Formula & System & Method & Remark & ΔE of the final state (reference: passivated site alone at q = 0 and free H$_{2}$) [eV] \\
\hline
Ga dangling bond with two As and one O back-bond near the Al$_{2}$O$_{3}$/Ga-terminated GaAs(001) interface & 0.8 Å into the GaAs from interface 1, the upper cation-terminated (001) face of GaAs against Al2O3, total charge 0, reaction: among the atoms of Ga-H + H′2, a step that breaks Al-H and H-H and forms Ga-H and H-H & HISS & one path at one site in one model; not checked against measurements & 0.64 \\